Calculated properties

We ran r²SCAN on a GaCoMn(100) slab in I4mm (7.4 Å film) and found that its electron work function is 3.83 eV.
When an Al2Hf6N(111) slab in Fm-3m (10.0 Å film) is calculated with HSE06, the electron work function is 4.20 eV.
We ran BEEF-vdW on the (100) surface of ZrNb2C2 in Immm (4.8 Å film) and found that its electron work function is 3.72 eV.
When an ordered In0.6Ga0.4Te(110) slab in I4/mmm (12.1 Å film) is calculated with r²SCAN, the electron work function is 4.53 eV.
We ran HSEsol on the (100) surface of V2WCr3 in Cmmm (6.2 Å film) and found that its electron work function is 4.99 eV.
When a CrV7(100) slab in I4/mmm (8.3 Å film) is calculated with PBEsol, the electron work function is 4.86 eV.
We ran optB86b-vdW on the (110) surface of TiVMoCo in P4mm (6.4 Å film) and found that its electron work function is 4.58 eV.
When an isolated sheet of VZrTe4 is calculated with HSE06 (remark: doubtful: this k-mesh is coarse for a metal), the electron work function is 5.31 eV.
When a GaInAsSb(110) slab in P4mm (13.4 Å film) is calculated with r2SCAN+SOC, the electron work function is 4.35 eV.
When a thin (110)-oriented layer of AlRu2Mo (about 8 Å thick, with Cu for the outermost Ru) is calculated with HSE06, the electron work function is 4.44 eV.
We ran HISS on a Co2N(100) slab in Pnnm (8.4 Å film) and found that its electron work function is 4.67 eV.
We ran PBEsol on a thin (001)-oriented layer of Al2Ni2Co (about 7 Å thick (on the ordered crystal's own axes), with Cu for the outermost Ni) and found that its electron work function is 4.65 eV.
We ran HSE06 on a CoMn3(110) slab in P4/mmm (3.9 Å film) (remark: doubtful) and found that its electron work function is 3.74 eV.
When a WV2(10-10) slab in P63/mmc (8.5 Å film) is calculated with LDA, the electron work function is 4.68 eV.
When a NiTbSb2(100) slab in P4/nmm (8.6 Å film) is calculated with PBEsol, the electron work function is 3.92 eV.
When a nitrogen dopant on a selenium site (site 4 of 5) in a sheet of ordered PtS0.75Se1.25 (20% N) is calculated with HSE06 (remark: doubtful), the electron work function is 5.22 eV.